Q: What does HSE06 give for $\mathrm{Mo_{In}}$ in cubic diindium trioxide (charge +2, spin 1/2, on the In site with 6 O at a mean 2.19 Å, about C2 symmetry, nucleus: In with 6 O at 2.17 to 2.22 Å, 5.12 Å from the atom with the most spin)?
A: The indium-115 quadrupole coupling constant eQV_zz/h is -82.9 MHz, the η$_{EFG}$ is 0.43 and the spin density integrated over the atom's Voronoi cell is 0.000 electrons.